DFT results

With rev-vdW-DF2, we obtain for the Si-terminated C49-TiSi2(021) slab (cell edges a < c < b) with adsorbed SiI3 (remark: the surface itself rearranges; an adsorbate has partly split; some starts fell apart, so it may be short-lived) a total net Bader charge summed over the adsorbate atoms of -0.76 e, an adsorbate-induced work function change, one adsorbate per 1.36 nm² of -0.30 eV and a top harmonic vibrational frequency of the adsorbed species of 358 1/cm.